rev-vdW-DF2 gives the reaction Rh(CH2CHCH2)(CO)2* → Rh(CO)2* + CH2CHCH2* on Si-terminated MnP-type RhSi(011) (axes b < a < c) precovered with 7.6 Cl per nm² (supercell area of 1.58 nm²) (remark: this method missed its lab check on clean surfaces' barriers; the barrier may be too high, as the path starts above the reactants' lowest state; the layer rearranges into a higher form than its reference, and a lower one may exist) an apparent activation energy relative to the gas-phase reactant of -0.58 eV and a transition-state energy relative to that on the clean surface, both referenced to the gas phase of 2.09 eV.
LC-ωPBE-D3(BJ)/SMD//B3LYP-D4 predicts that the aqueous cleavage of the Al-N bond of Al(OH)F(H2O)-NHAl(OH)2(H2O) (a cluster model of AlN) by H3PO4 (3 further explicit waters, etchant at 1 mol/L, a path on which the metal first binds the new group) (remark: this method missed its lab check; includes the metal's uptake of water; the metal may hold too few waters; forms with a further bridge, which can be much lower, were left out) has a G_rel of the reactant complex (RC) at 25 °C, with the infinitely separated reactants set to zero of -28.2 kJ/mol, an activation free energy from the separated reactants to the first transition state (Al–O bond formation) at 25 °C of -14.7 kJ/mol, a G_rel of the intermediate after coordination of a new non-water ligand to the metal and before bond cleavage (25 °C, reference: separated reactants) of -72.6 kJ/mol and a ΔG of the product complex vs. separated reactants (25 °C) of -112.7 kJ/mol.